First-principles data

Calculations on LaPd3Sn2 (C2/m) with r²SCAN yield a states at Fermi level with spin-orbit coupling of 0.49 per eV per atom.
With r²SCAN, we obtain for CaIr2Si2Sr (P4mm) a states at Fermi level with spin-orbit coupling of 0.48 per eV per atom.